DFT results

According to r²SCAN, RbAlO₂ (Fd-3m) has a shortest Al–O distance of 1.74 Å and a shortest Rb–O distance of 3.33 Å. At the r²SCAN level, In₂Sn₂O₇ (Fd-3m) shows a shortest Sn–O distance of 2.04 Å and a shortest In–O distance of 2.22 Å.